{"formula": "cesium nickel iodide (CsNiI₃)", "sg": "P6₃/mmc", "xc": "r2SCAN+U+rVV10 and HSE06", "frequency ω of the strongest infrared-active mode [cm⁻¹]": 126, "IR intensity of the most intense mode [km/mol]": 141, "total intensity of the IR-active modes [km/mol]": 306, "highest polar LO phonon frequency [cm⁻¹]": 169}